Calculated properties

When Ti4AgAl5 [P4/mmm] (+0.8% uniaxial strain along [001]) is calculated with DFT-r2SCAN, the mean transverse strain is -0.252 %.
We ran DFT-HSE06 on monoclinic Sn$_{2}$BiInSe$_{2}$S$_{3}$ [Cm] and found that its calculated band gap is 0.38 eV.
We ran MACE-MPA-0 (machine-learned potential) on a free-standing 2D crystal of Sb$_{2}$SeS$_{2}$ (+3% biaxial strain in its plane) and found that its energy relative to the unstrained cell is 6.597 meV/atom and its mean in-plane stress, positive in tension is 0.767 N/m.
We ran LDA (VWN) on body-centered cubic Rb and found that its density of states within about 0.2 eV of the Fermi level is 0.905 states/eV per atom and its mean Fermi velocity is 7.213 10⁵ m/s.
When Cs2SiF6 [Fm-3m] is calculated with DFT-HSE06, the calculated smallest direct gap is 9.092 eV.
When monoclinic Sn$_{2}$GeSe$_{3}$ [C2/c] is calculated with DFT-r2SCAN, the density is 5.901 g/cm³, the mean distance to the nearest neighbour is 2.841 Å, the lattice constant a is 7.258 Å, the lattice constant b is 12.46 Å, the lattice constant c is 7.203 Å and the β of the conventional cell is 109.1 °.
When tetragonal Ba$_{2}$TaPbO$_{6}$ [P4/mmm] is calculated with DFT-PBEsol, the energy of formation is -2.45 eV/atom.
When Ba3Cu4Sb4 [C2/m] (at 8 GPa) is calculated with DFT-r2SCAN, the lattice constant a is 26.03 Å, the lattice constant b is 4.458 Å, the lattice constant c is 4.579 Å, the density is 7.313 g/cm³, the mean distance to the nearest neighbour is 2.742 Å and the shortest distance from Sb to its first shell of neighbours is 2.496 Å.
We ran DFT-r2SCAN on orthorhombic Cu$_{4}$CdHgSn$_{2}$Te$_{8}$ [Amm2] and found that its longest distance from Cu to its first shell of neighbours is 2.590 Å.
When tetragonal Ca$_{3}$PbSe$_{4}$ [I4/mmm] is calculated with DFT-HSE06, the volume is 27.2 Å³/atom.
When tetragonal Sc$_{4}$Mn$_{4}$PbSi$_{3}$ [I4mm] (spins alternating (101) planes) is calculated with DFT-r2SCAN (remark: doubtful: it includes the strain energy of another functional's geometry), the energy relative to the ferromagnetic start is 275.0 meV per Mn atom.
When tetragonal Cr$_{7}$Ru [I4/mmm] is calculated with LDA (VWN) (remark: doubtful: a missing or small moment may come from starting with too little spin, or none), the net moment is 0.00 μB/atom.